Simulation summary

According to r²SCAN+rVV10, KAuSe (space group Cmcm) has a lattice thermal conductivity κ<sub>a</sub> at 300 K from r2SCAN BTE calculations of 1.57 W m-1 K-1, a lattice contribution to the thermal conductivity along b at 300 K (Boltzmann transport, r2SCAN meta-GGA) of 0.50 W m-1 K-1, a lattice thermal conductivity along the c axis at 300 K (BTE, r2SCAN) of 0.66 W m-1 K-1, a MFP below which phonons contribute 50% of κ<sub>lat</sub> at 300 K (r²SCAN, BTE) of 4.9 nm, a r2SCAN-BTE orientationally averaged lattice thermal conductivity at 300 K in the isotopically pure limit of 0.92 W m-1 K-1 and a four-phonon contribution to the total scattering rate of heat-carrying phonons at 300 K (BTE, r2SCAN) of 25.7 %.
At the DFT-r2SCAN level, BeGeP<sub>2</sub> (space group I-42d) shows a lattice thermal conductivity κ<sub>a</sub> at 300 K from r2SCAN BTE calculations of 66.38 W m-1 K-1, a lattice contribution to the thermal conductivity along b at 300 K (Boltzmann transport, r2SCAN meta-GGA) of 66.38 W m-1 K-1, a lattice thermal conductivity along the c axis at 300 K (BTE, r2SCAN) of 69.99 W m-1 K-1, a MFP below which phonons contribute 50% of κ<sub>lat</sub> at 300 K (r²SCAN, BTE) of 520.1 nm, a r2SCAN-BTE orientationally averaged lattice thermal conductivity at 300 K in the isotopically pure limit of 80.74 W m-1 K-1 and a four-phonon contribution to the total scattering rate of heat-carrying phonons at 300 K (BTE, r2SCAN) of 5.4 %.
According to DFT-r2SCAN, Ho3VO6 (space group R-3) (remark: without scattering by spins) has a lattice thermal conductivity κ<sub>a</sub> at 300 K from r2SCAN BTE calculations of 3.82 W m-1 K-1, a lattice contribution to the thermal conductivity along b at 300 K (Boltzmann transport, r2SCAN meta-GGA) of 3.82 W m-1 K-1, a lattice thermal conductivity along the c axis at 300 K (BTE, r2SCAN) of 3.76 W m-1 K-1, a r2SCAN-BTE orientationally averaged lattice thermal conductivity at 300 K in the isotopically pure limit of 3.80 W m-1 K-1 and a largest eigenvalue of κ<sub>lat</sub> (r2SCAN, phonon BTE, T = 300 K) of 3.82 W m-1 K-1.
According to DFT-r2SCAN, Pb2SnO4 (space group P42/mbc) has a lattice thermal conductivity κ<sub>a</sub> at 300 K from r2SCAN BTE calculations of 2.55 W m-1 K-1, a lattice contribution to the thermal conductivity along b at 300 K (Boltzmann transport, r2SCAN meta-GGA) of 2.55 W m-1 K-1, a lattice thermal conductivity along the c axis at 300 K (BTE, r2SCAN) of 4.81 W m-1 K-1, a MFP below which phonons contribute 50% of κ<sub>lat</sub> at 300 K (r²SCAN, BTE) of 54.4 nm, a r2SCAN-BTE orientationally averaged lattice thermal conductivity at 300 K in the isotopically pure limit of 3.33 W m-1 K-1 and a four-phonon contribution to the total scattering rate of heat-carrying phonons at 300 K (BTE, r2SCAN) of 14.0 %.
At the DFT-r2SCAN level, Ca<sub>2</sub>BiO<sub>2</sub>(AsO<sub>4</sub>) (space group Cmc2<sub>1</sub>) shows a lattice thermal conductivity κ<sub>a</sub> at 300 K from r2SCAN BTE calculations of 1.76 W m-1 K-1, a lattice contribution to the thermal conductivity along b at 300 K (Boltzmann transport, r2SCAN meta-GGA) of 1.08 W m-1 K-1, a lattice thermal conductivity along the c axis at 300 K (BTE, r2SCAN) of 2.62 W m-1 K-1, a MFP below which phonons contribute 50% of κ<sub>lat</sub> at 300 K (r²SCAN, BTE) of 18.1 nm, a r2SCAN-BTE orientationally averaged lattice thermal conductivity at 300 K in the isotopically pure limit of 1.82 W m-1 K-1 and a four-phonon contribution to the total scattering rate of heat-carrying phonons at 300 K (BTE, r2SCAN) of 12.3 %.
At the DFT-r2SCAN level, pyrite-type ZnSe<sub>2</sub> (space group Pa-3) shows a lattice thermal conductivity κ<sub>a</sub> at 300 K from r2SCAN BTE calculations of 1.43 W m-1 K-1, a lattice contribution to the thermal conductivity along b at 300 K (Boltzmann transport, r2SCAN meta-GGA) of 1.43 W m-1 K-1, a lattice thermal conductivity along the c axis at 300 K (BTE, r2SCAN) of 1.43 W m-1 K-1, a MFP below which phonons contribute 50% of κ<sub>lat</sub> at 300 K (r²SCAN, BTE) of 11.1 nm, a r2SCAN-BTE orientationally averaged lattice thermal conductivity at 300 K in the isotopically pure limit of 1.43 W m-1 K-1 and a four-phonon contribution to the total scattering rate of heat-carrying phonons at 300 K (BTE, r2SCAN) of 12.0 %.
At the DFT-r2SCAN level, MgZn<sub>2</sub>(AsO<sub>4</sub>)<sub>2</sub> (space group P2<sub>1</sub>/c) shows a lattice thermal conductivity κ<sub>a</sub> at 300 K from r2SCAN BTE calculations of 2.72 W m-1 K-1, a lattice contribution to the thermal conductivity along b at 300 K (Boltzmann transport, r2SCAN meta-GGA) of 1.78 W m-1 K-1, a lattice thermal conductivity along the c axis at 300 K (BTE, r2SCAN) of 2.13 W m-1 K-1, a MFP below which phonons contribute 50% of κ<sub>lat</sub> at 300 K (r²SCAN, BTE) of 14.4 nm, a r2SCAN-BTE orientationally averaged lattice thermal conductivity at 300 K in the isotopically pure limit of 2.18 W m-1 K-1 and a four-phonon contribution to the total scattering rate of heat-carrying phonons at 300 K (BTE, r2SCAN) of 14.5 %.
According to DFT-r2SCAN, Zr<sub>3</sub>Al<sub>3</sub>N (space group Fd-3m) (remark: without scattering by electrons; metallic, and in good metals electrons carry most of the heat; the lattice part leaves out scattering by electrons, so may be too high) has a lattice thermal conductivity κ<sub>a</sub> at 300 K from r2SCAN BTE calculations of 9.55 W m-1 K-1, a lattice contribution to the thermal conductivity along b at 300 K (Boltzmann transport, r2SCAN meta-GGA) of 9.55 W m-1 K-1, a lattice thermal conductivity along the c axis at 300 K (BTE, r2SCAN) of 9.55 W m-1 K-1, a r2SCAN-BTE orientationally averaged lattice thermal conductivity at 300 K in the isotopically pure limit of 9.96 W m-1 K-1 and a lattice thermal conductivity along the most conductive direction at 300 K (r2SCAN) of 9.55 W m-1 K-1.
According to DFT-r2SCAN, AgIn3P2Te2 (space group P-4m2) has a lattice thermal conductivity κ<sub>a</sub> at 300 K from r2SCAN BTE calculations of 3.08 W m-1 K-1, a lattice contribution to the thermal conductivity along b at 300 K (Boltzmann transport, r2SCAN meta-GGA) of 3.08 W m-1 K-1, a lattice thermal conductivity along the c axis at 300 K (BTE, r2SCAN) of 1.35 W m-1 K-1, a MFP below which phonons contribute 50% of κ<sub>lat</sub> at 300 K (r²SCAN, BTE) of 20.8 nm, a r2SCAN-BTE orientationally averaged lattice thermal conductivity at 300 K in the isotopically pure limit of 2.51 W m-1 K-1 and a four-phonon contribution to the total scattering rate of heat-carrying phonons at 300 K (BTE, r2SCAN) of 28.5 %.
According to DFT-r2SCAN, Cs<sub>2</sub>MnTe<sub>2</sub> (space group Ibam) (remark: without scattering by spins) has a lattice thermal conductivity κ<sub>a</sub> at 300 K from r2SCAN BTE calculations of 0.48 W m-1 K-1, a lattice contribution to the thermal conductivity along b at 300 K (Boltzmann transport, r2SCAN meta-GGA) of 0.40 W m-1 K-1, a lattice thermal conductivity along the c axis at 300 K (BTE, r2SCAN) of 1.02 W m-1 K-1, a r2SCAN-BTE orientationally averaged lattice thermal conductivity at 300 K in the isotopically pure limit of 0.64 W m-1 K-1 and a largest eigenvalue of κ<sub>lat</sub> (r2SCAN, phonon BTE, T = 300 K) of 1.02 W m-1 K-1.
Experiment gives GaAs (F-43m) a thermal conductivity of 46 W/(m K) (typical value) and a thermal conductivity of 0.46 W/(cm K) (300 K). According to DFT-r2SCAN, ZB GaAs has a lattice thermal conductivity κ<sub>a</sub> at 300 K from r2SCAN BTE calculations of 44.24 W m-1 K-1, a lattice contribution to the thermal conductivity along b at 300 K (Boltzmann transport, r2SCAN meta-GGA) of 44.24 W m-1 K-1, a lattice thermal conductivity along the c axis at 300 K (BTE, r2SCAN) of 44.24 W m-1 K-1, a MFP below which phonons contribute 50% of κ<sub>lat</sub> at 300 K (r²SCAN, BTE) of 181.9 nm, a r2SCAN-BTE orientationally averaged lattice thermal conductivity at 300 K in the isotopically pure limit of 45.28 W m-1 K-1 and a four-phonon contribution to the total scattering rate of heat-carrying phonons at 300 K (BTE, r2SCAN) of 10.3 %.
At the r²SCAN+rVV10 level, Ge<sub>2</sub>TeS<sub>2</sub> (space group Cc) shows a lattice thermal conductivity κ<sub>a</sub> at 300 K from r2SCAN BTE calculations of 0.78 W m-1 K-1, a lattice contribution to the thermal conductivity along b at 300 K (Boltzmann transport, r2SCAN meta-GGA) of 0.78 W m-1 K-1, a lattice thermal conductivity along the c axis at 300 K (BTE, r2SCAN) of 0.75 W m-1 K-1, a MFP below which phonons contribute 50% of κ<sub>lat</sub> at 300 K (r²SCAN, BTE) of 13.7 nm, a r2SCAN-BTE orientationally averaged lattice thermal conductivity at 300 K in the isotopically pure limit of 0.73 W m-1 K-1 and a four-phonon contribution to the total scattering rate of heat-carrying phonons at 300 K (BTE, r2SCAN) of 19.1 %.
According to DFT-r2SCAN, LaAgOTe (space group P4/nmm) has a lattice thermal conductivity κ<sub>a</sub> at 300 K from r2SCAN BTE calculations of 1.73 W m-1 K-1, a lattice contribution to the thermal conductivity along b at 300 K (Boltzmann transport, r2SCAN meta-GGA) of 1.73 W m-1 K-1, a lattice thermal conductivity along the c axis at 300 K (BTE, r2SCAN) of 0.69 W m-1 K-1, a MFP below which phonons contribute 50% of κ<sub>lat</sub> at 300 K (r²SCAN, BTE) of 3.2 nm, a r2SCAN-BTE orientationally averaged lattice thermal conductivity at 300 K in the isotopically pure limit of 1.38 W m-1 K-1 and a four-phonon contribution to the total scattering rate of heat-carrying phonons at 300 K (BTE, r2SCAN) of 13.0 %.
At the DFT-r2SCAN level, Mg<sub>4</sub>ZnSe<sub>5</sub> (space group R3m) shows a lattice thermal conductivity κ<sub>a</sub> at 300 K from r2SCAN BTE calculations of 15.54 W m-1 K-1, a lattice contribution to the thermal conductivity along b at 300 K (Boltzmann transport, r2SCAN meta-GGA) of 15.54 W m-1 K-1, a lattice thermal conductivity along the c axis at 300 K (BTE, r2SCAN) of 10.95 W m-1 K-1, a MFP below which phonons contribute 50% of κ<sub>lat</sub> at 300 K (r²SCAN, BTE) of 73.0 nm, a r2SCAN-BTE orientationally averaged lattice thermal conductivity at 300 K in the isotopically pure limit of 15.02 W m-1 K-1 and a four-phonon contribution to the total scattering rate of heat-carrying phonons at 300 K (BTE, r2SCAN) of 14.6 %.
At the DFT-r2SCAN level, monazite-type BiPO4 (space group P21/c) shows a lattice thermal conductivity κ<sub>a</sub> at 300 K from r2SCAN BTE calculations of 1.68 W m-1 K-1, a lattice contribution to the thermal conductivity along b at 300 K (Boltzmann transport, r2SCAN meta-GGA) of 1.35 W m-1 K-1, a lattice thermal conductivity along the c axis at 300 K (BTE, r2SCAN) of 1.61 W m-1 K-1, a MFP below which phonons contribute 50% of κ<sub>lat</sub> at 300 K (r²SCAN, BTE) of 2.4 nm, a r2SCAN-BTE orientationally averaged lattice thermal conductivity at 300 K in the isotopically pure limit of 1.45 W m-1 K-1 and a four-phonon contribution to the total scattering rate of heat-carrying phonons at 300 K (BTE, r2SCAN) of 15.2 %.
According to DFT-r2SCAN, Sr<sub>3</sub>Al<sub>3</sub>N<sub>5</sub> (space group P-1) has a lattice thermal conductivity κ<sub>a</sub> at 300 K from r2SCAN BTE calculations of 5.51 W m-1 K-1, a lattice contribution to the thermal conductivity along b at 300 K (Boltzmann transport, r2SCAN meta-GGA) of 5.12 W m-1 K-1, a lattice thermal conductivity along the c axis at 300 K (BTE, r2SCAN) of 5.98 W m-1 K-1, a MFP below which phonons contribute 50% of κ<sub>lat</sub> at 300 K (r²SCAN, BTE) of 90.0 nm, a r2SCAN-BTE orientationally averaged lattice thermal conductivity at 300 K in the isotopically pure limit of 5.40 W m-1 K-1 and a four-phonon contribution to the total scattering rate of heat-carrying phonons at 300 K (BTE, r2SCAN) of 6.0 %.